[r²SCAN+rVV10] wurtzite-type Al0.67Sc0.33N substituted with calcium on 12.5% of the cation sites and compensating nitrogen vacancies on 4.17% of the nitrogen sites, zero stress, one Al26Sc16Ca6N46 special quasirandom structure (SQS): V per cation = 24.27 Å^3, lattice constant ratio (c/a) = 1.448, u_avg (wurtzite internal parameter) = 0.4235
[r²SCAN+rVV10] antipolar orthorhombic (Pbca) Hf0.5Zr0.5O2 with Ga on 6.25% of the cation sites and compensating vacancies on 1.56% of the O sites, clamped to the polar phase's (111) plane at +1% biaxial strain, in its own lowest orientation, one quasi-random Hf15Zr15Ga2O63 cell: V per cation = 33.47 Å^3, in-plane film stress, averaged over the two in-plane directions (tensile > 0) = 3.7 GPa
[r²SCAN+rVV10] wurtzite AlN with Mg on 16.7% of the cation sites and Ti on 16.7% of the cation sites, (0001) film at -1% biaxial strain, one quasi-random Al32Mg8Ti8N48 cell: V per cation = 21.75 Å^3, lattice constant ratio (c/a) = 1.601, u_avg (wurtzite internal parameter) = 0.3827, in-plane film stress, averaged over the two in-plane directions (tensile > 0) = -3.8 GPa
[r²SCAN+rVV10] B-doped layered hexagonal AlN (8.33% of cation sites, layers held flat), on a wurtzite-phase (0001) template at -1% epitaxial strain, single quasirandom Al44B4N48 supercell: V per cation = 18.52 Å^3, lattice constant ratio (c/a) = 1.536, in-plane film stress, averaged over the two in-plane directions (tensile > 0) = -33.0 GPa
[r²SCAN+rVV10] polar orthorhombic (Pca21) Hf0.5Zr0.5O2 with Y on 6.25% of the cation sites and compensating vacancies on 1.56% of the O sites, (001) thin film under -3% biaxial strain, one quasirandom Hf15Zr15Y2O63 supercell: V per cation = 32.53 Å^3, average anion off-centring along the polar direction, relative to the fluorite sites = 0.290 Å, in-plane film stress, averaged over the two in-plane directions (tensile > 0) = -15.0 GPa
[r²SCAN+rVV10] Sc-substituted wurtzite AlN (41.7% cation-site substitution), (0001) film, +2% biaxial strain, Al28Sc20N48 SQS cell, homogeneous polarization switching via the h-BN-like structure: average volume per cation in the transition-state structure = 21.72 Å^3, c/a (TS) = 1.306, computed band gap (at the transition state) = 1.57 eV
[r²SCAN+rVV10] rock salt Zn0.67Mg0.33O with uncompensated vacancies on 6.25% of the O sites, zero stress, one Zn32Mg16O45 special quasirandom structure (SQS): V per cation = 18.84 Å^3
[r²SCAN+rVV10] AlN in the wurtzite structure, film orientation (0001), biaxial strain -3%, switching path: uniform, via layered hexagonal: average volume per cation in the transition-state structure = 17.94 Å^3, c/a (TS) = 1.518, computed band gap (at the transition state) = 4.49 eV